First-principles data

Formula  Space group  System  Functional  Remark  Result
Yb2Sb4O8BrCl  I4/mmm  -  rSCAN  4f levels left out  theoretical energy gap 0.0 eV
AlCrFe₂(110) surface  P4/mmm  d_slab = 7.8 Å  GGA-PBEsol  doubtful  total magnetic moment per atom 0.0 μB per atom